Crystal; Space group; Case; Functional; Remark; Theoretical VBM–CBM gap [eV]
pyrochlore Sc2Si2O7; Fd-3m; at 8 GPa; r2SCAN meta-GGA; -; 4.42
AlBN2; R3m; under biaxial strain of +3% in the (0001) plane; SOGGA11; -; 3.11
ScAsO4; P21/c; -; r2SCAN meta-GGA; -; 2.58
Be2SnPbP4; I-4; -; DFT (PBEsol); doubtful: the gap is so narrow that the bands may be crossed or inverted; 0.12